* ScInO<sub>3</sub> (space group P6<sub>3</sub>/mmc): GLLB-SC calculated min. direct gap 4.710 eV
* NbW<sub>2</sub>TiSi<sub>4</sub> (space group Pmm2): PET-MAD-S 1.6 (machine-learned potential) volume per atom 15 A^3/atom
* GaAlNAs (space group P3m1), on the lattice of GaAlNP: LAK D(E) averaged from about 0.2 eV below to about 0.2 eV above E<sub>F</sub> 0.043 states/eV per atom
* ordered Mg<sub>0.5</sub>Cd<sub>0.5</sub>Se<sub>0.25</sub>Te<sub>0.75</sub> (space group R3m): PET-MAD-S 1.6 (machine-learned potential) E<sub>f</sub> -0.9 eV/atom
* diplatinum silicide (space group P6<sub>3</sub>/mmc), at 20 GPa: LDA D(E) averaged from about 0.2 eV below to about 0.2 eV above E<sub>F</sub> 0.435 states/eV per atom
* NiCu (space group P-3m1): PBEsol net magnetization 0.2 Bohr magnetons per atom
* Pd<sub>6</sub>PtEu<sub>3</sub>B<sub>2</sub> (space group R-3m): PBE+U length of lattice vector a 5.613 Å, cell length c 23.29 Å
* Ta<sub>2</sub>LiAgO<sub>6</sub> (space group Cmmm), at 6 GPa: PBE volume per atom 12 A^3/atom